Calculated properties

Q: What does r2SCAN meta-GGA give for an O atom (bonded to 1 In and 3 Zn; 2.57 Å from the defect) at an O vacancy (charge 0; the missing O was bonded to 2 In and 1 Zn; nearest metals Zn at 1.7 Å, In at 1.9 Å, In at 2.4 Å, Zn at 2.9 Å and Zn at 3.1 Å) in amorphous InGaZnO4 generated with a cooling rate of 270 K/ps (remark: not checked against measurements; a learned potential made the glass; with the core hole its sign may differ)?
A: The O 1s binding energy shift in the initial-state approximation, relative to the O mean in the pristine film is 0.43 eV and the initial-state contribution to the O 1s binding energy shift, referenced to the same atom with no defect present is 0.47 eV.